- YZrSb [I4/mmm]: r2SCAN+rVV10 (remark: the magnetic order is undecided) total magnetic moment per atom 0.11 μB per atom
- ZrN [Pm-3m]: DFT (r2SCAN) (remark: the magnetic order is undecided) total magnetic moment per atom 0.00 μB per atom
- Ba3Sr4O7 [Immm]: DFT (r2SCAN) total magnetic moment per atom 0.00 μB per atom
- CaAlBO4 [I-4]: hybrid DFT (HSE06) total magnetic moment per atom 0.00 μB per atom
- KPt3CuAg [P6/mmm]: DFT (r2SCAN) total magnetic moment per atom 0.00 μB per atom
- BeCl2 [Pa-3]: r2SCAN0 total magnetic moment per atom 0.00 μB per atom
- Ag2FeF6 [P21]: r2SCAN+U total magnetic moment per atom 0.44 μB per atom
- BeWN2 [Pbca]: r2SCANh total magnetic moment per atom 0.00 μB per atom
- NaNiFeO3 [P3m1]: DFT (r2SCAN) (remark: the magnetic order is undecided) total magnetic moment per atom 0.00 μB per atom
- Cs2Li2FeO4 [C2/m]: DFT (r2SCAN) total magnetic moment per atom 0.00 μB per atom
- BeB2O4 [Pm]: DFT (r2SCAN) total magnetic moment per atom 0.00 μB per atom
- high-temperature V3O5 [C2/c]: DFT (r2SCAN) total magnetic moment per atom 0.62 μB per atom
- TaNi3 [P2_1/m]: DFT-PBE total magnetic moment per atom 0.00 μB per atom
- Ba2NiRhO6 [Fm-3m]: DFT-PBE total magnetic moment per atom 0.50 μB per atom
- Mg2H3(BH4) [R-3m]: DFT (r2SCAN) total magnetic moment per atom 0.00 μB per atom
- Sc6Ru2In [Immm]: DFT (r2SCAN) total magnetic moment per atom 0.00 μB per atom